{"compound": "orthorhombic Nb1 Ni1 Ta1", "space_group": "Fddd, No. 70", "method": "PBEsol", "elastic Debye temperature θD [K]": 333.4}
{"compound": "orthorhombic Fe5 Ge3 Ru1 Ti3", "space_group": "Imm2, No. 44", "method": "BEEF-vdW", "elastic Debye temperature θD [K]": 553.8}
{"compound": "Y6Ru5Ag", "space_group": "Immm", "method": "PBEsol", "elastic Debye temperature θD [K]": 295.2}
{"compound": "rhombohedral Co1 F6 Mg1 Na2", "space_group": "R3, No. 146", "method": "PBEsol", "elastic Debye temperature θD [K]": 445.2}
{"compound": "tetragonal In1 Nb1 Zr2", "space_group": "P4/mmm, No. 123", "method": "PBEsol", "elastic Debye temperature θD [K]": 293.3}
{"compound": "monoclinic As4 La1 Pd4 Sr3", "space_group": "C2/m, No. 12", "method": "PBEsol", "elastic Debye temperature θD [K]": 265.5}
{"compound": "Ti4Ag7Au", "space_group": "I4mm", "method": "PET-OMat-S (machine-learned potential)", "elastic Debye temperature θD [K]": 232.4}
{"compound": "monoclinic Cu1 Ni1 Si1 Zn2", "space_group": "P2/m, No. 10", "method": "MACE-MPA-0 (machine-learned potential)", "elastic Debye temperature θD [K]": 384.1}
{"compound": "monoclinic Pd2 Pt2 Sn1", "space_group": "C2/m, No. 12", "method": "PBEsol", "elastic Debye temperature θD [K]": 221.8}
{"compound": "orthorhombic Ca1 Mg2 Rh1", "space_group": "Pnma, No. 62", "method": "PBEsol", "elastic Debye temperature θD [K]": 310.7}
{"compound": "MgAuAg3", "space_group": "Cmcm", "method": "PBEsol", "elastic Debye temperature θD [K]": 241.3}
{"compound": "orthorhombic ordered Sr2Al0.5Ga2.5", "space_group": "Amm2, No. 38", "method": "r2SCAN", "elastic Debye temperature θD [K]": 279.8}
{"compound": "FePd2S2", "space_group": "Ibam", "method": "PET-OMat-S (machine-learned potential)", "elastic Debye temperature θD [K]": 292.2}
{"compound": "trigonal Al1 As2 Ba1 O8", "space_group": "P-3m1, No. 164", "method": "PBEsol", "elastic Debye temperature θD [K]": 357.6}
{"compound": "monoclinic La6 P1 S5", "space_group": "C2/m, No. 12", "method": "PBEsol", "elastic Debye temperature θD [K]": 319.3}
{"compound": "orthorhombic Al8 Cu2 Ni2 Ru1 W3", "space_group": "Fmmm, No. 69", "method": "PET-OMat-S (machine-learned potential)", "elastic Debye temperature θD [K]": 373.1}
{"compound": "tetragonal Hg4 Pd1 Zr3", "space_group": "I4/mmm, No. 139", "method": "r2SCAN", "elastic Debye temperature θD [K]": 204.6}
{"compound": "TiSiO4", "space_group": "I41md", "method": "r2SCAN", "elastic Debye temperature θD [K]": 907.5}
{"compound": "monoclinic Ga2 Sn2 Y3", "space_group": "C2/m, No. 12", "method": "PET-OMat-S (machine-learned potential)", "elastic Debye temperature θD [K]": 268.7}
{"compound": "MgCd3SeTe3", "space_group": "P3m1", "method": "PBEsol", "elastic Debye temperature θD [K]": 164.9}
{"compound": "KNaLi4Ag2I8", "space_group": "Cm", "method": "PET-MAD-S 1.6 (machine-learned potential)", "elastic Debye temperature θD [K]": 87.47}
{"compound": "monoclinic ordered Sn0.25Si0.5Ge0.25Se2", "space_group": "C2, No. 5", "method": "HSE06", "elastic Debye temperature θD [K]": 185.6}
{"compound": "orthorhombic Cu1 Ir2 Pd1", "space_group": "F222, No. 22", "method": "PET-OMat-S (machine-learned potential)", "elastic Debye temperature θD [K]": 340.4}
{"compound": "rhombohedral Au1 Cl1 Rb2", "space_group": "R-3m, No. 166", "method": "PBEsol", "elastic Debye temperature θD [K]": 119.2}